When the reaction [C4H10N]* + MoCl5 → Cl* + [C4H10N]MoCl4 at a full inhibitor layer of butylamine (bound by BuNH2 → C4H10N* + ½ H2; 5.6 per nm²) on clean (100)-oriented TiN surface (1.78 nm² periodic slab, gas held at 10 Pa) is calculated with transition-state theory on optB88-vdW//r2SCAN+rVV10 (remark: not checked against measurements; from a constrained structure, not a true saddle; in the adsorbed product the ligand only bridges to the surface; the adsorbed precursor is ionized, so this holds only at about one per cell; the separated products may be too high; the top may be a constrained point on the way into the layer; with estimated vibrations), the log10 of the net turnover frequency in s⁻¹ at 250 °C, neglecting competing reactions is 3.0, the log10 of the net turnover frequency in s⁻¹ at 400 °C, neglecting competing reactions is 2.5 and the log10 of the net turnover frequency in s⁻¹ at 550 °C, neglecting competing reactions is 1.9.

We ran scalar-relativistic Hartree-Fock on a two-atom system of uncharged B and Ba in free space (lowest state found, referenced to the free atoms) (remark: not checked against measurements) and found that its potential energy of interaction with the atoms 0.45 Å apart is 827.4 eV, its potential energy of interaction with the atoms 0.5 Å apart is 623.9 eV, its potential energy of interaction with the atoms 0.6 Å apart is 366.5 eV, its potential energy of interaction with the atoms 0.7 Å apart is 227.0 eV, its potential energy of interaction with the atoms 0.8 Å apart is 148.3 eV and its potential energy of interaction with the atoms 0.9 Å apart is 99.83 eV.

We ran DD-PBE0 on HSE06 geometries on a H–Fe defect pair (H_i–Fe_Ga) in β-Ga2O3 (defect charge +1, S = 5/2, Ga position (6 × O, d_avg = 2.00 Å), ~Cs point symmetry) and found that its summed spin population Σρ(Fe) is 4.31 electrons, its summed spin population Σρ(Ga) is 0.03 electrons, its summed spin population Σρ(H) is 0.00 electrons and its summed spin population Σρ(O) is 0.66 electrons.

When the CpRu(CO)2Me/O2/NH3 thermal ALD process for Ru on Ru(0001) (doses: 10 Pa for 2 s then 100 Pa for 10 s then 100 Pa for 10 s, with 5 s purges) is calculated with a mean-field microkinetic model on optB88-vdW//rev-vdW-DF2 (worse than guessing on published processes) (remark: this model missed its lab check; the model has no sink for the precursor's carbon, so any that stays limits growth; no sign that the precursor is stable), the upper temperature limit of the ALD window (scanned from 50 to 400 °C) is 400 °C.